With r2SCAN, we obtain for the neutral point defect V_Zr in O4PbZr in P2/c, #13 a change in total supercell magnetisation on introducing a vacancy of 2 Bohr magnetons. Calculations on the neutral point defect V_Ge in Al2GeTe in I-42d, #122 with r2SCAN+rVV10 yield a change in total supercell magnetisation on introducing a vacancy of 0.00 Bohr magnetons. Calculations on the neutral point defect V_O in dehydroxylated pyrophyllite (Al2O11Si4) with r2SCAN+rVV10 yield a change in total supercell magnetisation on introducing a vacancy of 0.00 Bohr magnetons. Calculations on a neutral Cr vacancy in orthorhombic CrVO4 in Cmcm with r2SCAN+U yield a change in total supercell magnetisation on introducing a vacancy of 0.22 Bohr magnetons. With r2SCAN, we obtain for a neutral Se vacancy in Sc4AsSe4 in I4/m a change in total supercell magnetisation on introducing a vacancy of 0.00 Bohr magnetons. With r2SCAN+rVV10, we obtain for the neutral point defect V_Cd in ordered CdTe0.25S0.75 in R3m, #160 (remark: unsure) a change in total supercell magnetisation on introducing a vacancy of 0.00 Bohr magnetons. With r2SCAN, we obtain for the neutral point defect V_C in C3Hf2Mo in P-3m1, #164 a change in total supercell magnetisation on introducing a vacancy of 0.00 Bohr magnetons. With r2SCAN, we obtain for a neutral Pt vacancy in Lu7Pt3 in P63mc a change in total supercell magnetisation on introducing a vacancy of -0.30 Bohr magnetons. Calculations on the neutral point defect V_Sr in AgMgSr in Pnma, #62 with r2SCAN yield a change in total supercell magnetisation on introducing a vacancy of 0.00 Bohr magnetons. With r2SCAN+rVV10, we obtain for a neutral Ag vacancy in AgCdInS3 in Cm a change in total supercell magnetisation on introducing a vacancy of 0.00 Bohr magnetons. With r2SCANh, we obtain for the neutral point defect V_O in MgO6Sr2Te in C2/m, #12 a change in total supercell magnetisation on introducing a vacancy of 0.00 Bohr magnetons. Calculations on the neutral point defect V_C in ordered Zr0.75Ti0.25C in R-3m, #166 with r2SCAN yield a change in total supercell magnetisation on introducing a vacancy of 0.00 Bohr magnetons. Calculations on a neutral N vacancy in Sr2GaPbN in P21/m with r2SCAN yield a change in total supercell magnetisation on introducing a vacancy of 0.00 Bohr magnetons. Calculations on the neutral point defect V_Ti in ordered PbZr0.75Ti0.25O3 in Pm, #6 with r2SCAN yield a change in total supercell magnetisation on introducing a vacancy of 0.00 Bohr magnetons. Calculations on a neutral O vacancy in Zn2Sc2O5 in R3m with r2SCAN yield a change in total supercell magnetisation on introducing a vacancy of 0.00 Bohr magnetons. With r2SCAN, we obtain for a neutral N vacancy in Sc2HfN3 in P-3m1 a change in total supercell magnetisation on introducing a vacancy of 0.00 Bohr magnetons. With r2SCAN, we obtain for a neutral Th vacancy in ThRhSn in P-62m a change in total supercell magnetisation on introducing a vacancy of 0.00 Bohr magnetons. Calculations on the neutral point defect Vac_O in hollandite KO8V4 with r2SCAN yield a change in total supercell magnetisation on introducing a vacancy of 2 Bohr magnetons. With r2SCAN, we obtain for a neutral Cu vacancy in Cu2HgSnTeSe3 in Cm a change in total supercell magnetisation on introducing a vacancy of 0.00 Bohr magnetons. With r2SCAN, we obtain for a neutral N vacancy in In3AlN4 in Cm a change in total supercell magnetisation on introducing a vacancy of 0.00 Bohr magnetons. With r2SCAN, we obtain for the neutral point defect V_Cd in AlCd2CuTe4 in I-42m, #121 a change in total supercell magnetisation on introducing a vacancy of 0.00 Bohr magnetons. With r2SCANh, we obtain for the neutral point defect V_Te in ordered Mg0.75Hg0.25Te in P-43m, #215 a change in total supercell magnetisation on introducing a vacancy of 0.00 Bohr magnetons. Calculations on the neutral point defect V_Al in Al2NZr3 in P4132, #213 with r2SCAN yield a change in total supercell magnetisation on introducing a vacancy of -0.28 Bohr magnetons. With r2SCAN+rVV10, we obtain for the neutral point defect V_Mg in Cs2MgTe2 in Ibam, #72 a change in total supercell magnetisation on introducing a vacancy of 2 Bohr magnetons. With r2SCAN+rVV10, we obtain for a neutral Te vacancy in Ag2HgSnTe4 in I-42m a change in total supercell magnetisation on introducing a vacancy of 0.00 Bohr magnetons. Calculations on the neutral point defect V_Mg in Be2MgN2 in P-3m1, #164 with r2SCAN yield a change in total supercell magnetisation on introducing a vacancy of 0.00 Bohr magnetons. With r2SCAN, we obtain for the neutral point defect V_Mg in HgMg2Te3 in Cmc21, #36 a change in total supercell magnetisation on introducing a vacancy of 0.00 Bohr magnetons. Calculations on the neutral point defect V_N in antiperovskite InMn3N in Pm-3m, #221 with r2SCAN yield a change in total supercell magnetisation on introducing a vacancy of 1.04 Bohr magnetons. Calculations on a neutral O vacancy in Hg2NiTeO6 in R-3 with r2SCAN yield a change in total supercell magnetisation on introducing a vacancy of 0.00 Bohr magnetons. Calculations on the neutral point defect V_N in AsMg2N3 in Cmc21, #36 with r2SCAN yield a change in total supercell magnetisation on introducing a vacancy of 1 Bohr magnetons. Calculations on the neutral point defect V_Cd in ordered Cd0.8Zn0.2Se in R3m, #160 with r2SCAN+rVV10 yield a change in total supercell magnetisation on introducing a vacancy of 0.00 Bohr magnetons. With r2SCAN+rVV10, we obtain for a neutral Te vacancy in HfGeTe3 in Pnma a change in total supercell magnetisation on introducing a vacancy of 0.00 Bohr magnetons.